monoclinic Au1 Cu1 K2 S2 [C2/m], in the unit cell of K$_{2}$AuCuSe$_{2}$ by TASK -> calculated E$_{g}$ 2.26 eV
orthorhombic Hf2 N2 Ta1 Ti1 [Amm2] by PBEsol -> calculated E$_{g}$ 0.00 eV